molybdenum triboride (MoB3) in R-3m, #166
functional: r2SCAN meta-GGA
net magnetic moment: 0.00 μB per atom

TlSb4F13 in I-4
functional: r2SCAN meta-GGA
net magnetic moment: 0.00 μB per atom

yttrium phosphate (YPO4) in F-43m, #216
functional: r2SCAN meta-GGA
net magnetic moment: 0.00 μB per atom

BaPdTe in P63/mmc, #194
functional: DFT (PBE)
net magnetic moment: 0.00 μB per atom

Sr2Co2O5 in P4/mbm
functional: r2SCAN+U
net magnetic moment: 0.00 μB per atom

V2Pt in P-62m
functional: DFT (PBE)
net magnetic moment: 0.00 μB per atom

Li2ScTl in R-3m
functional: r2SCAN meta-GGA
net magnetic moment: 0.00 μB per atom

silver iodide (AgI) in P-3m1, #164
functional: r2SCAN+D4
net magnetic moment: 0.00 μB per atom

Li3BeO(PO4) in Pna21, #33
functional: HSE06 hybrid DFT
net magnetic moment: 0.00 μB per atom

Cs4Cu3F8 in I4/mmm, #139
functional: DFT (PBE)
net magnetic moment: 0.00 μB per atom

NiMn5Ga2O12 in P-1, #2
functional: r2SCAN meta-GGA
net magnetic moment: 0.35 μB per atom

Li2BaSnSe4 in I-42m, #121
functional: r2SCAN meta-GGA
net magnetic moment: 0.00 μB per atom

CuNbBr5Cl in P1
functional: r2SCAN+D4
net magnetic moment: 0.00 μB per atom

NbCrAs in Pnma, #62
functional: DFT (PBE)
net magnetic moment: 0.57 μB per atom

Ga2P3O9F3 in P1, #1
functional: DFT (PBE)
net magnetic moment: 0.00 μB per atom

Fe2Mo3O8 in R3m, #160
functional: r2SCAN+U
net magnetic moment: 0.00 μB per atom

Ag2PbO2 in C2/c
functional: r2SCAN+rVV10
net magnetic moment: 0.00 μB per atom

Ba2US6 in P42/nmc, #137
functional: DFT (PBE)
net magnetic moment: 0.22 μB per atom

Sr2TeS in R-3m
functional: r2SCAN meta-GGA
net magnetic moment: 0.00 μB per atom

TiNb2 in P4/nmm, #129
functional: DFT (PBE)
net magnetic moment: 0.00 μB per atom

Zn2(OH)4·3H2O in C2, #5
functional: r2SCAN+rVV10
net magnetic moment: 0.00 μB per atom

calcium fluoride (CaF2) in Pnma, #62
functional: HSE06 hybrid DFT
net magnetic moment: 0.00 μB per atom

KFeSiO4 in P63
functional: r2SCAN+U
net magnetic moment: 0.00 μB per atom

spinel ZnV2O4
functional: DFT (PBE)
net magnetic moment: 0.00 μB per atom

BaPd2Pb2 in P4/nmm, #129
functional: r2SCAN meta-GGA
net magnetic moment: 0.00 μB per atom

K2LiCoF6 in Fm-3m
functional: r2SCAN+U
net magnetic moment: 0.00 μB per atom

Li3F5 in P42/m, #84
functional: DFT (PBE)
net magnetic moment: 0.00 μB per atom

Cr4Rh3Ge in P4/mmm
functional: DFT (PBE)
net magnetic moment: 0.00 μB per atom

MgV2Mo in Fm-3m, #225
functional: r2SCAN meta-GGA
net magnetic moment: 0.00 μB per atom

Na5Co3O8 in C2/m, #12
functional: r2SCAN meta-GGA
remark: the magnetic order is undecided
net magnetic moment: 0.12 μB per atom

iron trihydride (FeH3) in Pm-3m, #221
functional: r2SCAN meta-GGA
net magnetic moment: 0.00 μB per atom

YAlGeO5 in Pbam, #55
functional: r2SCAN meta-GGA
net magnetic moment: 0.00 μB per atom